Calculated properties

Compound & Symmetry & System & Functional & Result \\
\hline
lutetium hafnate (Lu$_2$Hf$_2$O$_7$) & C2/m & conduction-band electrons & HSE06+SOC & thermopower at 300 K for a doping level of 1e+18 cm⁻³ -394 μV K⁻¹; thermopower at 300 K for a doping level of 1e+19 cm⁻³ -204 μV K⁻¹; thermopower at 300 K for a doping level of 1e+20 cm⁻³ -63 μV K⁻¹ \\
BaHg2O2Cl2 & P4/mbm & - & r2SCAN & vibrational contribution to the free energy at 50 K 33 meV/atom; vibrational contribution to the free energy at 100 K 27 meV/atom; vibrational contribution to the free energy at 200 K 3 meV/atom; vibrational contribution to the free energy at 298 K -31 meV/atom; vibrational contribution to the free energy at 600 K -177 meV/atom; vibrational contribution to the free energy at 1000 K -429 meV/atom \\
CaHI & P4/nmm & - & r2SCAN+rVV10 & formation enthalpy -1.31 eV atom⁻¹ \\
BaPtGe & P2$_1$3 & - & PBEsol+SOC & intrinsic resistivity at 300 K 45.0 μΩ-cm \\